First-principles data

Q: What does HSE give for Al5Ga2InN8 (space group P3m1, no. 156)?
A: The theoretical widest DOS gap near the Fermi level EF is 2.640 eV and the theoretical HOMO-LUMO gap is 2.640 eV.

Q: What does TASK give for orthorhombic CoYbO3(100) (film thickness 10.8 Å) (remark: 4f levels left out)?
A: The conduction band minimum below the vacuum level is 4.30 eV.